LiZnSb [F-43m] / r2SCAN+rVV10, harmonic / maximum phonon frequency (r2SCAN): 337 cm^-1 / largest-magnitude imaginary frequency in the r2SCAN phonon spectrum (shown as negative, 0 if none): 0 cm^-1 / lowest optical phonon frequency ω_opt(Γ) in r2SCAN (< 0 if imaginary): 155 cm^-1 / r2SCAN Sb-projected mean phonon frequency ⟨ω⟩: 114 cm^-1 / RMS displacement of Sb along one axis at 298 K (r2SCAN+rVV10): 0.101 Å
ZrRhSb [F-43m, no. 216] / r2SCAN+rVV10, harmonic / maximum phonon frequency (r2SCAN): 250 cm^-1 / largest-magnitude imaginary frequency in the r2SCAN phonon spectrum (shown as negative, 0 if none): 0 cm^-1 / lowest optical phonon frequency ω_opt(Γ) in r2SCAN (< 0 if imaginary): 187 cm^-1 / r2SCAN Sb-projected mean phonon frequency ⟨ω⟩: 153 cm^-1 / r2SCAN rms vibrational amplitude of Sb per Cartesian direction at 0 K: 0.032 Å / antimony mean force constant ⟨F⟩ calculated with r2SCAN: 182 N/m